ZnCd4S3Te2 (P1) was studied in DFT-PBEsol, where its K0 equals 54 GPa.
Within DFT-PBEsol, PtPbAsO6 (P312) is found to have a single-crystal elastic constant C33 of 83.61 GPa, a single-crystal elastic constant C44 of 51.61 GPa, a Voigt-Reuss-Hill Poisson ratio ν_VRH of 0.270, a longitudinal sound velocity vl (polycrystalline) of 4.517 km s⁻¹, a transverse sound velocity vt of the polycrystalline aggregate of 2.534 km s⁻¹ and a Debye temperature from elastic constants of 360.1 K.
Within DFT-PBEsol, In2Al4P5Sb (P3m1) is found to have a K0 of 72 GPa.
Within r2SCAN+D3(BJ), AgCd2GaTe4 (I-42m) is found to have a calculated bandgap of 0.92 eV.
Within PBEsol+D3, SrMg2As2 (P-3m1) is found to have a formation energy of -1.04 eV/atom.
Nb5Ni (Cmmm) (external pressure of 15 GPa) was studied in DFT-PBEsol, where its N(E) within ~0.2 eV of EF equals 0.912 states/eV per atom.
Sr2MgSbAs (Cmc2_1) was studied in DFT-PBEsol, where its K0 equals 39 GPa.
Within PET-OMat-S (machine-learned potential), ScPdCoIn (F-43m) (remark: without LO-TO splitting) is found to have a highest phonon wavenumber at q = 0 (without LO–TO splitting) of 222 cm⁻¹.
Within DFT-r2SCAN, Cs5CuO2Te (P4/mmm) is found to have a lowest zone-center optical phonon frequency (negative if imaginary) of 34.58 cm⁻¹, a κl,avg (300 K) of 0.528 W/m-K, a lattice thermal conductivity perpendicular to the c axis at 300 K of 0.558 W/m-K, a lattice thermal conductivity parallel to c (300 K) of 0.470 W/m-K and an average lattice thermal conductivity of the isotopically pure crystal at 300 K of 0.529 W/m-K.
SrPtNi (Imma) was studied in DFT-r2SCAN (remark: without LO-TO splitting), where its highest phonon wavenumber at q = 0 (without LO–TO splitting) equals 192 cm⁻¹.
Within DFT-r2SCAN, La2InSi2 (Immm) is found to have an e-ph coupling constant of 0.503 and an average distance an electron travels between collisions at 300 K of 5.021 nm.
Ga2TaBiO8 (Cmmm) was studied in SevenNet-l3i5 (machine-learned potential) (remark: without LO-TO splitting), where its highest phonon wavenumber at q = 0 (without LO–TO splitting) equals 755 cm⁻¹.
Within DFT-r2SCAN, MnIn4 (Im-3m) is found to have a calculated bandgap of 0.00 eV.
CaLa2GeN (P4/mmm) was studied in LDA+SOC, where its N(E) within ~0.2 eV of EF equals 0.480 states/eV per atom.
Within PET-MAD-S 1.6 (machine-learned potential), monoclinic tungsten diphosphide (uniaxial [100] strain of -1.5%) is found to have a lowest zone-center optical phonon frequency (negative if imaginary) of 124.9 cm⁻¹.
ordered In0.2Ga0.8Sb (Imm2) was studied in DFT-PBEsol, where its average volume per atom equals 29.7 A^3/atom.